| Compound | Symmetry | Method | Theoretical smallest direct gap [eV] |
|---|---|---|---|
| TiZrThO6 | Cm, no. 8 | HSE06 | 5.123 |